Simulation summary

| Compound | Space group | Case | Method | Remark | Surface energy [J/m^2] | experiment |
|---|---|---|---|---|---|---|
| trigonal NaSbTe2 (11-20) surface | P3m1, #156 | 15.6 Å thick layer | optB86b-vdW | doubtful: it includes the strain energy of another functional's geometry | 0.2 | - |
| rhombohedral SnMgCS (11-20) surface | R3m, #160 | 5.7 Å thick layer | PBE+D3 | doubtful: it includes the strain energy of another functional's geometry | -0.1 | - |
| hexagonal MnCoPb intermetallic | P63/mmc, #194 | (11-20)-oriented surface, 9.0 Å thick layer | DFT (PBE) | - | 0.4 | - |
| Pd | Fm-3m | (110) surface, 16.4 Å film | vdW-DF-C09 | doubtful: it includes the strain energy of another functional's geometry | 2.4 | Pd (fcc, Fm-3m): mean surface energy 2.1 J/m² |
| ZrGeO4 | I-4m2 | (100) surface, 7.7 Å film | DFT (PBEsol) | doubtful: it includes the strain energy of another functional's geometry | 0.9 | - |
| monoclinic GaCuSeTe (010) surface | Cc, #9 | 12.3 Å thick layer | PET-OMAD-S (machine-learned potential) | - | 0.4 | - |
| NbVCO | R3m | (11-20) surface, 6.1 Å film | MACE-MPA-0 (machine-learned potential) | - | 1.6 | - |
| orthorhombic FeCoPtNi intermetallic | Pmm2, #25 | (110)-oriented surface, 8.4 Å thick layer | EAM (force field) | - | 2.2 | - |